First-principles data

crystal  case  theory  remark  adsorption energy before reaction (negative if bound) [eV]  reaction energy (from the separated reactants to the separated products) [eV]  reaction energy (from the separated reactants to the adsorbed products, before desorption) [eV]  desorption energy of the gaseous product [eV]
Si(100)-(2×1), with one Cl on each dimer atom  etch step (*Si)2(*SiCl)Si• + CF4(g) → (*Si)2(*SiCl)SiF + CF3(g) (the dangling bond taking F from CF4), 1.18 nm² cell  HSE06-D3(BJ)//r2SCAN+rVV10 with a CCSD(T) cluster correction  not checked against measurements  -0.12  -0.15  -0.28  0.13
F-covered α-cristobalite SiO2(101), 4.9 F per nm²  etch step (*O)SiF3 + CH3F(g) → *OCH3 + SiF4(g) (CH3F breaking the last Si-O back bond; once the site has reacted with 2 HF), 1.63 nm² cell  HSE06-D3(BJ)//r2SCAN+rVV10  not checked against measurements  -0.36  -0.24  -0.42  0.18